- Cu2O(100) with 5.6 bridging OH per nm² (a model of copper's native oxide), bis(ethylcyclopentadienyl)ruthenium adsorbed on a full inhibitor layer of (dimethylamino)trimethylsilane (bound by SiMe3(NMe2) + H* → SiC3H9* + C2H7N; 2.8 per nm²), 1.43 nm² cell: transition-state theory on HSE06-D3(BJ)//r2SCAN+rVV10 (remark: not checked against measurements; with estimated vibrations) Arrhenius parameter E_a of molecular desorption at 250 °C 0.65 eV, log10 of the molecular desorption rate constant in s⁻¹ at 150 °C 10.5, log10 of the molecular desorption rate constant in s⁻¹ at 250 °C 12.0, log10 of the molecular desorption rate constant in s⁻¹ at 350 °C 13.0
- AlN, interstitial As, q = -1: HSE06 (partly with r2SCAN force constants) + T-matrix (remark: not checked against measurements; the defect's scattering is probably a little low; a weak resonance can come from the cell's size; rough, as a distortion around the defect is nearly unstable) ν_res for phonon scattering 2.1 THz
- HfZrO4 (space group Pc), Ti substitutional on Hf, polar orthorhombic phase, Hf and Zr in alternate (001) planes, charge +2, spin 1, about C1 symmetry, nucleus: Hf with 7 O at 2.11 to 2.22 Å, 3.28 Å from the atom with the most spin: PBEsol on HSE06 geometries (remark: a lower, rearranged state exists) net unpaired spin inside the atomic Voronoi polyhedron -0.007 electrons
- (310)-oriented CuAl surface (space group C2/m), outer planes as cut: Cu/Al2/Al/Cu at depths of 0.0/0.4/0.5/0.9 Å, axes: 12.1 × 4.1 × 6.9 Å: rev-vdW-DF2 (remark: not checked against measurements) work function φ 4.6 eV
- rock salt ZnO, stress-free: LDA a-axis length 4.212 Å
- amorphous In-Ga-Zn oxide (In:Ga:Zn = 4:1:1), O atom (of those within 4 Å) whose 1s level changes most at an O vacancy (charge +2): LAK on r2SCAN geometries (remark: such values missed their lab check; a learned potential made the glass; some sites include a lasting rearrangement of the glass) size of the quadrupole coupling C_Q of ¹⁷O (mean over the 3 sites where it's bonded to 3 In) 5.38 MHz
- Ir(111) with a quarter monolayer of O adsorbed at fcc hollows in a (2×2) pattern, C atom (bonded to 3 H and C) of intact adsorbed acetic acid, adsorbed at a surface density of 0.98 × 10¹⁴ per cm²: r2SCAN ΔSCF on r2SCAN+rVV10 geometries (remark: at best metastable, as a reacted form is lower; the hole is probably overscreened in this small cell) C 1s core-level binding energy relative to E_F (calibrated against one experimental peak) 285.43 eV
- (0001) face of beta-Si3N4 carrying 6.0 NH2 sites and 6.0 NH sites per nm², band of the antisymmetric N-H stretch of weakly hydrogen-bonded NH2 bonded to Si (3 modes per cell) at the reacting site after the step N-H* + SiMe3(NMe2) → N-SiMe2(NMe2)* + CH4, cell area 1.5 nm²: GGA-PBEsol (remark: not checked against measurements; the product may have lower forms; rough, from few k-points) IR band intensity per simulation cell (sum over both field directions parallel to the surface) 270 km/mol
- α-cristobalite SiO2 cut along the (101) plane and hydroxylated to 4.9 Q³ Si–OH groups per nm², etch step (*O)3Si(OH) + H2O(g) + NH3(g) → (*O)2Si(OH)2 + *OH + NH3(g) (H2O breaking the Si-O back bond, with NH3 as the proton's relay), 1.63 nm² surface cell: HSE06-D3(BJ)//r2SCAN+rVV10 (remark: r2SCAN+rVV10 missed its lab check on barriers) activation barrier relative to the adsorbed reactants 1.12 eV, relative TS energy (separated reactants = 0) -0.15 eV, reverse activation barrier with respect to the adsorbed final state 0.30 eV
- free pair of neutral gallium and lutetium atoms, state: lowest found, energy reference: free atoms: scalar-relativistic PBE0 (remark: not checked against measurements) V(r = 0.8 Å) 437.9 eV, V(r = 0.9 Å) 264.8 eV, V(r = 1 Å) 165.4 eV, V(r = 1.1 Å) 105.3 eV, V(r = 1.2 Å) 67.83 eV, V(r = 1.3 Å) 44.24 eV
- wurtzite-type AlN with zinc substituted on 16.7% and zirconium on 16.7% of the cation sites, (0001) thin film under -2% biaxial strain, one quasirandom Al32Zn8Zr8N48 supercell, monodomain state: LDA (remark: not checked against measurements) elastic stiffness constant C11 325 GPa, elastic stiffness constant C12 162 GPa, elastic stiffness constant C13 135 GPa, elastic stiffness constant C33 307 GPa, elastic stiffness constant C44 77 GPa
- In-Ga-Zn oxide (amorphous, 1:1:2 metal atomic ratio), O atom (neighbours Zn at 1.88 Å (which has 4 O), Zn at 1.94 Å (4 O), Zn at 2.00 Å (4 O); 1.52 Å from the defect) at an O vacancy holding one H (charge -1; as H on metal; the missing O was bonded to 1 Ga and 2 Zn; nearest metals Zn at 1.6 Å, Zn at 1.9 Å, Ga at 2.0 Å, Zn at 2.9 Å and Ga at 3.3 Å): LAK ΔSCF on r2SCAN geometries (remark: not checked against measurements; a learned potential made the glass; it may ionize in a larger cell; metals trap two of the electrons, and in HSE06 such forms are almost never as stable as charge +1; without the cell's charged background, about 0.2 eV higher per unit of positive charge) O 1s core-level shift (CLS) from the mean O binding energy in the pristine film -1.41 eV
- decomposition of surface-bound BCl2 to surface-bound BCl and Cl on Ru(0001) with 23.6 coadsorbed B atoms per nm², surface cell area 1.02 nm²: optB88-vdW//rev-vdW-DF2 (remark: the same calculation in rev-vdW-DF2 missed its lab check on clean surfaces' barriers; the surface itself rearranges; the layer has a lower arrangement that the search missed; the barrier may be too high, as the path starts above the reactants' lowest state; the layer rearranges into a lower form than its reference; the search may have missed a lower arrangement of the layer) reverse reaction barrier with respect to separately adsorbed products 1.29 eV
- the gas-phase reaction CoCp(CO)(NCMe) → CoCp(NCMe) + CO, NCMe: acetonitrile: r2SCAN-D4//PBE0-D3(BJ) (remark: this method missed its lab check; a ground state's spin is unsure) bond dissociation energy at 298 K (as an enthalpy) 169.2 kJ/mol
- interstitial N at the coincidence interface of C54 TiSi2(001) with Ru(0001), interface of 1:3 surface cells with one solute atom in each 0.79 nm², lattices rotated 29.9° relative to each other, Ru strain components 2% and 1.4%, shortest cell edge a and longest c: RPBE (remark: not checked against measurements; an idealized interface, with no sites tried inside the Ru) segregation energy at the most stable site, relative to an interstitial site in bulk TiSi2 (negative = favourable) -0.28 eV
- V_O in amorphous In-Ga-Zn-O (In:Ga:Zn = 5:1:3 at. ratio), E_F at CBM, ½O2 as reference state, 168-atom structure no. 3: r²SCAN (remark: a learned potential made the glass; not checked against measurements) combined formation (lowest) and long-range migration energy, E_f + E_b, in the +2 charge state 2.90 eV
- free pair of neutral germanium and technetium atoms, lowest-energy state found, zero impact parameter, as a function of c.m. collision energy: scalar-relativistic MP2 (remark: not checked against measurements) minimum internuclear distance at a collision energy of 1000 eV 0.618 Å
- monoclinic HfO2 (space group P21/c), Ba substitutional on Hf, total magnetization (μB): 1 for q = -1, 0 for q = -2: DD-r2SCAN (remark: one charge is never the lowest (negative U)) (-/2-) CTL above the VBM 2.01 eV, (-/2-) CTL below the CBM 4.57 eV
- NiAl(110) surface carrying 13.0 adsorbed bromine atoms per nm², with no adsorbates beforehand, 0.92 nm² surface cell: r2SCAN+rVV10 (remark: a rebuilt layer, which a real surface needn't reach) ⟨q_Bader⟩ before modification, lifted surface Al bonded to 4 added Br 1.51 e, mean q_Bader(Al) after modification, lifted surface Al bonded to 4 added Br atoms 2.36 e
- amorphous In-Ga-Zn oxide (In:Ga:Zn = 3:1:2), In atom (neighbours O at 2.18, 2.18, 2.23, 2.25, 2.25 and 2.32 Å; nearest metal Ga at 3.05 Å; 2.59 Å from the defect) at interstitial H (charge +1; as a hydroxyl; nearest metals In at 2.6 Å, In at 2.6 Å, In at 2.7 Å, In at 3.1 Å and In at 3.3 Å): LAK on r2SCAN geometries (remark: such values missed their lab check, which had only other elements; a learned potential made the glass) ¹¹⁵In NQCC (C_Q) 118 MHz, EFG asymmetry parameter η 0.60
- amorphous In-Ga-Zn oxide (In:Ga:Zn = 1:3:6), O atom (bonded to 1 Ga and 3 Zn; 3.85 Å from the defect) at interstitial H (charge -1; as H on metal; nearest metals Zn at 1.6 Å, Zn at 1.7 Å, Ga at 2.3 Å, Zn at 2.8 Å and In at 3.1 Å): LAK on r2SCAN geometries (remark: such values missed their lab check; a learned potential made the glass; usually not the lowest form at this charge) ¹⁷O quadrupolar coupling constant C_Q 2.49 MHz
- amorphous In-Ga-Zn oxide (In:Ga:Zn = 1:3:2), In atom (bonded to 5 O at 2.07 to 2.29 Å), defect-free, quenched sample 5: LAK on r2SCAN geometries (remark: such values missed their lab check, which had only other elements; a learned potential made the glass) ¹¹⁵In NQCC (C_Q) 101 MHz
- zincblende GeSi, interstitial Cu: r²SCAN (remark: the spin is unsure; a lower state may be missing) unpaired electron number in the q = +1 state 0.0, unpaired electron number in the q = 0 state 1, local magnetic moment on the Cu atom in charge state 0, within its PAW sphere 0.12 Bohr magnetons
- the gas-phase reaction InH3(NMe3) → InH3 + NMe3: r2SCAN-D4//PBE0-D3(BJ) (remark: this method missed its lab check) bond dissociation energy at 298 K (as an enthalpy) 91.5 kJ/mol
- gas-phase ion-pair dissociation e⁻ + CoI2 → CoI⁺ + I⁻ + e⁻: PBE0-D3(BJ)//ωB97X-D3(BJ) (remark: not checked against measurements; an electronic state is unsure) reaction threshold energy from thermochemistry at 0 K 8.15 eV
- the reaction Ti(HCl)(NH2)Cl* → Ti(NH2)Cl* + HCl* on N/Ti-terminated TiN(100): optB88-vdW//rev-vdW-DF2 (remark: the same calculation in rev-vdW-DF2 missed its lab check; freeing the products takes more than this barrier; a reactant or product has no intact minimum; further bonds break past the saddle) barrier height from the adsorbed reactant to the transition state 0.03 eV
- Al(CH3)ClI adsorbed on Al/Sc-terminated Al3Sc(111): rev-vdW-DF2 (remark: some starts fell apart, so it may be short-lived) d_min(Al_ads-Al_surf) 2.63 Å, smallest bond length between Al of the adsorbate and Sc of the surface 3.11 Å, smallest bond length between Cl of the adsorbate and Sc of the surface 2.63 Å, smallest bond length between I of the adsorbate and Sc of the surface 3.06 Å, smallest bond length between I of the adsorbate and Al of the surface 3.17 Å, d_Al–C of the adsorbed species 1.96 Å
- gaseous cyclo[C(CHCH3)CHCHCHCH], partial pressure 10 Pa in 100 Pa of N2: unimolecular rate theory on CCSD(T)//PBE0-D3(BJ) (remark: the same calculation in ωB97M-V missed its lab check on main-group rates; faster routes may be missing) upper-limit log10 k_tot (k_tot in s⁻¹), single-step unimolecular dissociation, all channels, 100 °C -30.4, upper-limit log10 k_tot (k_tot in s⁻¹), single-step unimolecular dissociation, all channels, 200 °C -20.5, upper-limit log10 k_tot (k_tot in s⁻¹), single-step unimolecular dissociation, all channels, 300 °C -14.0, upper-limit log10 k_tot (k_tot in s⁻¹), single-step unimolecular dissociation, all channels, 400 °C -9.4, temperature giving an upper bound of 0.01 s⁻¹ on the total first-order rate constant for one-step unimolecular decomposition 660 °C
- gaseous TeMe(vinyl)⁻, doublet, in loosely held pieces, anion of: methyl(vinyl)tellurium: ωB97X-D3(BJ) (remark: the ion is at best metastable) ZPVE 1.966 eV
- gaseous Fe(C6H6)(cod), cod: 1,5-cyclooctadiene: ωB97M-V//PBE0-D3(BJ) ground-state spin multiplicity, M = 2S + 1 1
- Cl at the coincidence interface of Cu(111) with N-terminated wurtzite AlN(000-1), one solute atom per 0.72 nm², matched at 13:9 surface cells, rotated by 13.9°, AlN strained by -2.2% and -2.2%: r²SCAN (remark: not checked against measurements; an idealized interface, with no sites tried inside the AlN; the fracture surfaces are metastable; the conductor would break within itself first; includes a transfer of charge that parted faces wouldn't have) free-surface segregation energy of a solute from a substitutional site in bulk Cu to the AlN fracture surface (negative if bound) -3.02 eV
- CdI2-type HfS2, interstitial O, under the most favourable growth conditions for the dopant, Δμ_O = -3.31 eV relative to the elemental phase: r2SCAN+rVV10 with HSE06 band edges (remark: a lower state may be missing; not checked against measurements) charge-state 0 formation energy (E_F at the VB maximum) 2.27 eV, charge-state -2 formation energy (E_F at the VB maximum) 4.97 eV, formation energy with the Fermi level at midgap 2.27 eV